Computed values

Calculations on Y3Pd3Zn2Cd (Amm2, #38) with optPBE-vdW (remark: doubtful: it includes the strain energy of another functional's geometry) yield an enthalpy of mixing ΔH_mix from the P-62m end members YPdZn and YPdCd of 1.411 meV atom⁻¹.